Computed values

According to ωB97M-V/SMD//B3LYP-D4, the cleavage of the B–O bond in the borosilicate glass model cluster B(OH)2–OSi(OH)3 by aqueous F⁻ (associative attack at 1 molar etchant, with 6 more water molecules included explicitly) (remark: this method missed its lab check) has a gas-phase electronic part of the Gibbs energy barrier at 25 °C of 49.4 kJ/mol, a continuum solvation part of the Gibbs energy barrier at 25 °C of 15.1 kJ/mol, a zero-point part of the Gibbs energy barrier at 25 °C of -6.1 kJ/mol, a thermal enthalpy part of the Gibbs energy barrier at 25 °C of 0.8 kJ/mol and an entropic (-TΔS) part of the Gibbs energy barrier at 25 °C of -2.7 kJ/mol. At the TASK on r2SCAN geometries level, GaP (F-43m) with Zn on 3.12% of the Ga sites (7.7×10²⁰ cm⁻³) (periodic array of neutral dopants, at the undoped r2SCAN lattice, no spin-orbit coupling) (remark: the same calculation in HSE06 missed its lab check) shows an optical effective mass of the holes of 0.442 m_e and a unscreened plasma energy of 1.55 eV. At the r2SCAN+rVV10 level, antipolar Pbca-ZrO2 with 6.25% of the host cations replaced by potassium and 4.69% of the oxygen sites left vacant to compensate (fully relaxed Zr30K2O61 supercell, one special quasi-random structure) shows a volume per cation site of 34.11 Å³. According to PW6B95-D3(BJ)//ωB97X-D3(BJ), the associated product pair Pt(acac)Cl + SiCl3OC(CH3)(CHC(CH3)(O)) of the gas-phase ligand exchange between Pt(acac)2 and SiCl4 (singlet; acac: acetylacetonate) (remark: not checked against measurements; a run didn't converge) has an enthalpy at 298 K relative to the separated reactants of -29.9 kJ/mol.